Formula & Space group & Theory & Remark & E_form [eV per atom] \\
\hline
TiNi6Si (titanium nickel silicide) & P4/mmm & rMS-RPBEl & - & -0.48 \\
Hf4TiV intermetallic & Amm2 & LDA & doubtful: it includes the strain energy of another functional's geometry & 0.20 \\
ordered Ge0.9Si0.1 & I-4 & OFR2 & - & 0.00 \\
Fe9Co2Ni intermetallic & P4/mmm & r2SCAN & - & -0.11 \\
CuBa2O2ClBr & I4mm & GAM & - & -1.79 \\
MoVTaZrS8 & Pmm2 & TM & doubtful: it includes the strain energy of another functional's geometry & -1.10 \\
PdPt3Si4 & Cm & PBEsol & - & -0.71 \\
Pb3Nb2O8 (lead niobium oxide) & R-3m & MS2 & - & -1.92 \\